First-principles data

## NbSi<sub>2</sub> (space group #180), Ca<sub>Nb</sub>, chemical potentials bounded by the elemental phases or spontaneous vacancy formation, competing compounds not considered
r2SCAN meta-GGA results
remark: not checked against measurements
Ca impurity formation energy in the Nb-rich limit, referenced to bulk Ca: 3.31 eV
Ca impurity formation energy in the Si-rich limit, referenced to bulk Ca: 1.70 eV

## single V adatom on the Cu(111) surface
transition-state theory on r2SCAN+rVV10 results
remark: this method missed its lab check on barriers; only a scale, as the barrier is under 3 kT
hopping rate per path in the easiest direction at 25 °C: 4.2e+11 s⁻¹
hopping rate per path in the easiest direction at 100 °C: 5.7e+11 s⁻¹
hopping rate per path in the easiest direction at 250 °C: 7.9e+11 s⁻¹
hopping rate per path in the easiest direction at 400 °C: 9.4e+11 s⁻¹

## surface step Ti(CH<sub>3</sub>)Cl<sub>3</sub>* → TiCl<sub>3</sub>* + CH<sub>3</sub>* on Si-terminated C54-TiSi<sub>2</sub>(111) with a preadsorbed I coverage of 5.9 nm⁻², periodic surface cell of 1.36 square nanometres
harmonic transition-state theory on optB88-vdW//rev-vdW-DF2 results
remark: the same calculation in rev-vdW-DF2 missed its lab check on clean surfaces' barriers; the layer has a lower arrangement that the search missed; any barrier to entering the layer is left out; only an estimate, as no saddle converged; may be too fast, as any rise to the separated fragments isn't counted
log10 of the reactive uptake coefficient at 300 °C, excluding site blocking by the layer: -4.9

## 4H-SiC, Ag<sub>i</sub>, 4H polytype, charge +1, atom: Ag with 6 C at 2.11 to 2.52 Å and 6 Si at 2.26 to 2.45 Å, part of the defect
r2SCAN ΔSCF results
remark: such values missed their lab check, which had only other elements
Ag 3d core-level shift with respect to Ag_Si in the -3 charge state: 4.14 eV
initial-state Ag 3d binding-energy shift with respect to the Ag_Si defect with charge -3: 3.87 eV
final-state component of the Ag 3d CLS (vs. Ag_Si with q = -3): 0.27 eV

## amorphous In-Zn oxide (In:Zn = 5:1), O atom (neighbours In at 2.14 Å (which has 5 O), In at 2.18 Å (6 O), In at 2.18 Å (6 O), In at 2.37 Å (6 O); 3.35 Å from the defect) at an O vacancy (charge +2; the missing O was bonded to 2 In and 1 Zn; nearest metals Zn at 2.1 Å, In at 2.5 Å, In at 2.5 Å, Zn at 2.6 Å and In at 3.4 Å), 1 eV broadening, energy scale calibrated to ZnO's measured peak
LAK with a full core hole on r2SCAN geometries results
remark: such values missed their lab check; a learned potential made the glass
O K-edge onset energy (σ = 0.25 Mb): 531.42 eV
O K-edge XAS intensity-weighted average energy (IWAE, 528–548 eV): 538.23 eV
O K-edge XANES peak energy (peak 1 of 3): 532.9 eV
hν at the 2nd of 3 O K-edge absorption maxima: 537.0 eV
O K-edge absorption peak energy (3rd of 3 peaks): 546.1 eV

## amorphous Al2O3 on amorphous InGaZn4O7, Zn atom (bonded to 4 O at 1.98 to 2.22 Å; 2.5 Å from the defect's centre; 1.2 Å into the amorphous Al2O3 from the interface) at N on O's site with added H (charge +5; spin moment 1 μB; 1.1 Å into the amorphous InGaZn4O7 from the interface) in a stack
r2SCAN ΔSCF on HSE06 geometries results
remark: atoms' shifts narrowly missed their lab check; one small model of the interface; the mean of any spin-split line; includes a wider rearrangement of the stack; atoms move off their sites; includes this model's interface dipole
zinc 2p binding energy minus its average over the interior of the amorphous InGaZn<sub>4</sub>O<sub>7</sub> lacking the defect: 2.07 eV

## amorphous In-Ga-Zn-O (In:Ga:Zn = 10:1:1), O atom (bonded to 3 In and 1 Zn; 3.30 Å from the defect) at interstitial H (charge +1; as a hydroxyl; nearest metals Zn at 2.5 Å, In at 2.7 Å, In at 2.8 Å, In at 2.8 Å and In at 3.4 Å)
HSE06 on r2SCAN geometries results
remark: such values missed their lab check; a learned potential made the glass
¹⁷O C_Q: 2.49 MHz

## Si→W substitution at the coincident-site-lattice interface of C54 TiSi<sub>2</sub>(001) and Ru(0001), interfacial solute concentration 1 atom per 0.79 nm², surface meshes matched 1:3, azimuthal rotation 29.9°, epitaxial strains in Ru of 2% and 1.4%, Miller indices for a < b < c
RPBE results
remark: not checked against measurements; an idealized interface, with no sites tried inside the Ru
energy change on moving the solute from a substitutional site in bulk TiSi<sub>2</sub> to the most stable segregation site: -0.66 eV